Computed values

Within DFT (r2SCAN), orthorhombic Ce₃O₃S₂ (space group Pnma, No. 62) is found to have a dNN(Ce–O) of 2.19 Å and a dNN(Ce–S) of 2.84 Å.

tetragonal ScAu₂Al₂ (space group P4/nmm, No. 129) was studied in DFT (r2SCAN), where its ωp equals 5.34 eV, its rms electron group velocity at EF equals 6.53 ×10⁵ m/s, its interconnect figure of merit ρλ equals 11.9 ×10⁻¹⁶ Ω m², its lowest Drude plasma frequency equals 4.62 eV, its maximum Drude plasma frequency equals 5.66 eV and its product of bulk resistivity and mean free path (ρ0λ) along the optimal axis equals 10.7 ×10⁻¹⁶ Ω m².

monoclinic Ba₂Cu₂In (space group C2/c, No. 15) was studied in DFT (r2SCAN), where its zz component of the Ba electric-field-gradient tensor in its principal axis system equals 8.02 ×10²¹ V/m², its Ba quadrupolar asymmetry parameter ηQ equals 0.82, its magnitude of CQ(Ba) equals 45.7 MHz, its highest nuclear quadrupole resonance frequency of barium equals 25.3 MHz, its zz component of the Cu electric-field-gradient tensor in its principal axis system equals 6.75 ×10²¹ V/m² and its Cu quadrupolar asymmetry parameter ηQ equals 0.27.

rhombohedral ZrNb₂Fe₉ (space group R3̄m, No. 166) was studied in DFT (r2SCAN), where its ΔEf equals -0.04 eV per atom.

Within DFT (r2SCAN), orthorhombic IrIn₂ (space group Fddd, No. 70) is found to have a product of resistivity and electron mean free path along the least favourable axis of 16.0 ×10⁻¹⁶ Ω m².

C13H14N4O5 (space group P-1) was studied in r²SCAN+rVV10, where its energy separation ΔE to the next valence band equals 0.01 eV.

Within DFT (r2SCAN), Y3Pd4Sn4 (space group Immm) is found to have a lightness in the CIE L*a*b* color space of 76, an a* of 0.00, a b* of 9 and a chroma in the CIE L*a*b* colour space of 9.

rhombohedral Cs₃NaU₃Se₈ (space group R3̄m, No. 166) was studied in r²SCAN+rVV10, where its abs(m_spin) on U (SOC) equals 1.88 μ_B and its total spin magnetization with SOC equals 5.68 μB per formula unit.